Calculated properties

reaction iPr-amd* → CH3CH(CH3)NC(CH2)NCH(CH3)CH3* + H* on Co/Si-terminated CoSi2(110), iPr-amd: N,N'-diisopropylacetamidinate; rev-vdW-DF2; breaking C-H bond distance at the TS 1.58 Å; abs(ν_imag) at the TS, rigid slab 800 cm^-1; Q_ads^TS (Bader, net) -1.79 e; ZPE difference between transition state and initial state -0.24 eV
P21/c monoclinic phase of Hf0.5Zr0.5O2 with La dopants on 6.25% of cation sites and W co-dopants on 3.12%, relaxed lattice parameters and positions (zero stress), one Zr15Hf14La2WO64 SQS, no configurational averaging; HSE06 on r2SCAN+rVV10 geometries (remark: not checked against measurements); computed energy band gap (counting any defect levels) 3.95 eV
atomic Br adsorbed on Al-terminated D023-ZrAl3(110); rev-vdW-DF2 (remark: this method missed its lab check on binding energies); harmonic ΔG_ads at 200 °C, 10 Pa -2.64 eV; harmonic ΔG_ads at 300 °C, 10 Pa -2.44 eV; harmonic ΔG_ads at 400 °C, 10 Pa -2.23 eV
indium gallium zinc oxide (R3m), Zn-site Mn, ordered approximant, 1e20 defects/cc, each with charge +3 and 2 unpaired e⁻, excl. free-carrier scattering, directional avg.; r2SCAN + T-matrix and Boltzmann transport (remark: this method missed its lab check on dopants that give free carriers; leaves out scattering by the defect's spin or reorientation; the real, disordered material conducts heat much less well); lattice thermal conductivity κL at 300 K in the mass-only approximation for defect scattering 23.8 W m⁻¹ K⁻¹
m-zirconium dioxide, complex of Zr-site Ge and Zr-site Ti, charge +1, spin 1/2, about C1 symmetry, nucleus: Zr with 7 O at 2.02 to 2.32 Å, 2.23 Å from the atom with the most spin; DD-PBE0 on HSE06 geometries (remark: a lower, rearranged state exists; the isotropic part lacks core polarization); anisotropic component (A∥ − A_iso)/2 of the ⁹¹Zr hyperfine tensor -0.74 MHz
H2O2 adsorbed on bare Pd(111), coverage 0.95 per nm², intact; RPBE (remark: the same calculation in r2SCAN+rVV10 missed its lab check; at best metastable, as a reacted form is lower in r2SCAN+rVV10); adsorption energy, defined as E(adsorbate/surface) − E(surface) − E(free adsorbate) -0.06 eV
4H-silicon carbide (P6_3mc), Si-site Zn, hexagonal Si site, spin moment 1 μB in charge state -1 and 0 μB in charge state -2; DFT-r2SCAN (remark: such barriers missed their lab check, and real ones can be far lower); ΔEb for electron capture, q = -1 (classical, from potential energy curves along the configuration coordinate) 1.00 eV; electron capture barrier from Marcus theory (initial charge state -1) 1.71 eV; Eb (Marcus), hole capture, q = -2 0.48 eV
Sn at the (114)[1-10] Σ9 STGB of fcc Rh, 0.82 at/nm² of solute; RPBE (remark: the same calculation in r2SCAN missed its lab check); strongest-binding-site segregation energy, relative to the most stable site in bulk Rh (negative if bound) -0.60 eV
baddeleyite-type hafnia, complex of Hf-site Y and Cu at an interstitial site, charge -1, spin 1/2, about C1 symmetry, nucleus: Hf with 7 O at 2.08 to 2.27 Å and 1 Cu at 2.70 Å, 2.7 Å from the atom with the most spin; r2SCAN on HSE06 geometries (remark: hardly checked against measurements for such a metal; this charge is never the stable one; the orbital term is left out, and may be large; the isotropic part lacks core polarization); isotropic hyperfine coupling constant of ¹⁷⁷Hf -4.03 MHz; axial part (A∥ − A_iso)/2 of the ¹⁷⁷Hf hyperfine tensor 3.65 MHz
Cl substituting for Si at the coincidence interface of Si-terminated CoSi2(111) with bcc Ta(110), substituting on the most open Si site, one solute atom per 1.22 nm², matched at 5:8 surface cells, rotated by 24.7°, Ta strained by 0.5% and -1.5%; DFT-r2SCAN (remark: not checked against measurements; an idealized interface, with no sites tried inside the Ta); energy of the segregated solute minus that of the solute on a substitutional site in bulk CoSi2 -0.89 eV
diamond cubic silicon (Fd-3m), complex of a substitutional In impurity and Ni at an interstitial site, net spin moment: 0 μB for charge +1, 1 μB for charge 0; DFT-HSE06 (remark: such values missed their lab check); energy released on relaxing charge state +1 from the equilibrium geometry of charge state 0 to its own 0.11 eV; Huang–Rhys factor S for relaxation in charge state +1 from the geometry of charge state 0 4.8; ħω_eff, charge state q = +1, along the +1/0 configuration coordinate 23 meV; energy released on relaxing charge state 0 from the equilibrium geometry of charge state +1 to its own 0.11 eV; Huang–Rhys factor S for relaxation in charge state 0 from the geometry of charge state +1 4.8; ħω_eff, charge state q = 0, along the +1/0 configuration coordinate 23 meV
atomic P on the Si-terminated ZrSi2(021) surface, axes c < a < b, 1.6 P atoms/nm², most stable site; rev-vdW-DF2; lowest of the three P normal-mode frequencies in a rigid host 125 cm^-1; middle of the three vibrational frequencies of P (host atoms fixed) 268 cm^-1; highest of the three P normal-mode frequencies in a rigid host 315 cm^-1
clean InAs(110) slab, band of the symmetric C-H stretch of CH3 bonded to N (one mode per cell) at the reacting site after the step SiMe3(NMe2) → SiMe3* + NMe2*, A_cell = 1.6 nm²; r2SCAN+rVV10 (remark: the product may have lower forms); mean bond distance of the stretching bonds 1.105 Å; Cartesian harmonic force constant k coupling the two atoms along their bond 26.0 eV/Å²
polar orthorhombic (Pca21) HfO2 with Mg on 3.12% of the cation sites and Nb on 6.25% of the cation sites, stress-free, one quasi-random Hf29Nb2MgO64 cell; r2SCAN+rVV10; ECN of O 3.4; average bond distance of O to its bonded neighbors 2.122 Å
indium gallium oxide (amorphous, 3 In per 1 Ga), O atom (bonded to 4 In; 2.74 Å from the defect) at interstitial H (charge -1; as H on metal; nearest metals In at 1.8 Å, In at 2.1 Å, In at 2.8 Å, In at 2.9 Å and In at 3.5 Å); LAK on r2SCAN geometries (remark: such values missed their lab check; a learned potential made the glass; usually not the lowest form at this charge); C_Q (e²qQ/h) of ¹⁷O 2.99 MHz
aqueous-phase Si–Si bond scission by water (aided by H3PO4) in the Si(SiH3)3-SiH3 cluster model of Si, 3 extra explicit H2O, [etchant] = 1 M, associative pathway; ωB97M-V/SMD//B3LYP-D4 (remark: this method missed its lab check; the change with temperature is unreliable); ΔG‡(80 °C, largest rise from reactants or any earlier minimum) 183.8 kJ mol⁻¹; log10 of the pseudo-first-order Eyring rate constant per bond in s⁻¹ at 80 °C and 1 mol/L etchant -14.3; ΔG‡(160 °C, largest rise from reactants or any earlier minimum) 198.9 kJ mol⁻¹; log10 of the pseudo-first-order Eyring rate constant per bond in s⁻¹ at 160 °C and 1 mol/L etchant -11.0
H interstitial near the amorphous HfO2/monolayer WS2 interface, 6.0 Å from interface 1 in a-HfO2, bonded to 1 O for q = +1 and to 2 Hf for q = -1; HSE06+D3(BJ) (remark: one site in one model; not converged with the cell's size; its depth differs with its charge; this method missed its lab check); effective U for charge state 0 -3.76 eV
OH/H-terminated Ge(100)-(2×1) (one of each per dimer, all OH on the same side of the dimer row), C atom (in C5H5Mg; bonded to H, 2 C and Mg; one of 5 alike) of the adsorbed product of the step O-H* + MgCp2 → O-Mg(C5H5)* + CpH, adsorption density 0.78 nm⁻²; r2SCAN ΔSCF on r2SCAN+rVV10 geometries (remark: its lab check passed, but had no case like this; the product may have lower forms); BE(C 1s) relative to E_vac of the surface prior to adsorption (single-line experimental calibration) 288.62 eV
α-quartz SiO2 (P3221), Re on Si's site, charge +2, spin 1/2, about C2 symmetry, nucleus: O with 2 Si at 1.58 to 1.63 Å, 4.08 Å from the atom with the most spin, mean of 2 alike; r2SCAN on HSE06 geometries (remark: in a test radical the isotropic part was over 25% off the all-electron value); a_iso(¹⁷O) -0.94 MHz; ¹⁷O dipolar hyperfine coupling T (A∥ = a_iso + 2T) -0.79 MHz
Mg,W-codoped polar orthorhombic Hf0.5Zr0.5O2 (Pca2₁) with 6.25% Mg and 6.25% W on the cation sites, relaxed lattice parameters and positions (zero stress), one Hf14Zr14Mg2W2O64 SQS, no configurational averaging; DFT-HSE06 (remark: not checked against measurements); mean high-frequency relative permittivity 4.58
monolayer HfSe2 on a polar monolayer of α-In2Se3-type In2Te3, 2×2 on √3×√3 cells, rotated by 30°, the polar layer strained to fit, the polar layer's dipole away from HfSe2, which lies on its sixfold side; HSE06-D3(BJ) on r2SCAN+rVV10 geometries (remark: not checked against measurements); electrostatic potential jump across the slab, top minus bottom vacuum -1.049 V
gaseous Y(iPr)Cl2, name: dichloro(isopropyl)yttrium; binary-encounter-Bethe (BEB) theory on Hartree-Fock orbitals with an ωB97M-V threshold (remark: not checked against measurements); total electron ionization cross section at 70 eV 18.5 Å²; total electron ionization cross section at 100 eV 17.8 Å²; total electron ionization cross section at 200 eV 13.9 Å²; total electron ionization cross section at 500 eV 8.03 Å²; total electron ionization cross section at 1000 eV 4.84 Å²
ferroelectric o-phase (Pca21) Hf0.5Zr0.5O2 (001) layer between two grounded Ti-terminated TiN (111) contacts, 8 cation planes thick, ordered alloy, rock-salt TiN strained to fit the film, abrupt single-domain model, polarization counted from cubic fluorite, with W in place of all the outermost cations and 1 O added for each outermost cation at its top interface, polarized away from the top interface; RPBE on r2SCAN+rVV10 geometries (remark: the same calculation in HSE06 missed its lab check; the film became distorted at an interface); electron injection barrier at the electrode from which the polarization points away 1.99 eV; n-type Schottky barrier with polarisation pointing towards the interface 0.30 eV; EF − EV at the interface that the polarisation points away from 2.15 eV; hole Schottky barrier height with polarization pointing toward the interface 3.84 eV
reaction Hf(N(CH3)2)4(NH3)* → Hf(N(CH3)2)4(NH2)* + H* on Hf/N-terminated HfN(100); harmonic transition-state theory on rev-vdW-DF2 (remark: this method missed its lab check on barriers; further bonds break past the saddle); log10 k_fwd (s⁻¹) at 200 °C -1.3; log10 k_fwd (s⁻¹) at 300 °C 1.2; log10 k_fwd (s⁻¹) at 400 °C 2.9; log10 of the site-normalized backward rate constant in s⁻¹ at unit coverages, 300 °C -16.4
a Si dangling bond (backed by two N and one O) near the interface of Si4O5N2 on Si(001), 4.1 Å into the amorphous Si4O5N2 from interface 1, total charge 0, reaction: Si-H + HCl → Si-Cl + H2; HISS (remark: one path at one site in one model; not checked against measurements); initial-state energy relative to the isolated neutral passivated site and gas-phase HCl 0.59 eV; relative energy of the transition structure (zero: neutral passivated defect alone + gaseous HCl) 1.38 eV; energy of the final state with respect to the neutral passivated site alone and a free HCl molecule 0.70 eV; E(separated products) − E(separated reactants) 0.54 eV
hexagonal gallium(III) nitride, complex of Ga-site Mn and Ga-site Si, charge +1, Cs symmetry, local vibrational mode: the 7th highest of 8, in a phonon gap; DFT-r2SCAN (remark: its lab check passed, but had no case like this); harmonic vibrational wavenumber 393 cm^-1; wavenumber ν̃ in the harmonic approximation (Si-30 replacing Si-28 on the defect's Si site) 387 cm^-1
bixbyite In2O3 (Ia-3), N on O's site next to Zn on In's site, charge -1, C1 symmetry, local vibrational mode: the only one, mainly a stretch of In-N; DFT-r2SCAN; KE(defect N)/KE(mode) 0.83; normalized kinetic energy distribution (KED) weight in the mode for a neighboring In atom 2.11 Å away from the defect's N 0.03; angle between ⟨111⟩ and the displacement of the defect N atom 22 deg
α-quartz germania, Ge-site Mg, defect charge +1, electron spin 3/2, point symmetry ~C2; PBEsol on HSE06 geometries (remark: a lower, rearranged state exists; the ground state is unsure); integrated spin density summed over all Ge sites -0.04 electrons; integrated spin density summed over all Mg sites -0.01 electrons; integrated spin density summed over all O sites 3.05 electrons
titanium monosilicide (Pnma), Au in solid solution, chemical potentials bounded by the elemental phases or spontaneous vacancy formation, competing compounds not considered; optB86b-vdW on r2SCAN geometries (remark: not checked against measurements); Ti-rich equilibrium activation enthalpy of interstitial diffusion, with its most stable site as the zero of energy 6.22 eV; Si-rich equilibrium activation enthalpy of interstitial diffusion, with its most stable site as the zero of energy 4.67 eV
1T-HfS2 (P-3m1), Ba on Hf's site, in the growth that favours it most, with chemical potentials relative to the elements of -5.23 eV for Ba and -5.1 eV for Hf; r2SCAN+rVV10 with HSE06 band edges (remark: a lower state may be missing; not checked against measurements); defect formation energy of the -2 charge state for EF at the valence band edge 6.23 eV
indium zinc oxide (amorphous, 5 In per 1 Zn), In atom (with a share of the trapped electrons; neighbours O at 2.14, 2.22, 2.27, 2.30 and 2.43 Å; nearest metal Zn at 2.68 Å; 1.85 Å from the defect) at an O vacancy (charge 0; the missing O was bonded to 1 In and 2 Zn; nearest metals Zn at 1.6 Å, Zn at 1.6 Å, In at 1.8 Å, In at 3.1 Å and In at 3.6 Å); LAK ΔSCF on r2SCAN geometries (remark: not checked against measurements; a learned potential made the glass); indium 3d core-level binding energy minus its mean value in the film without defects -0.22 eV
alpha-Al2O3 (R-3c), N on O's site next to a vacancy of O, charge +3, C2 symmetry; RPBE at r2SCAN's lattice; length of the defect's N-O bond 1.566 Å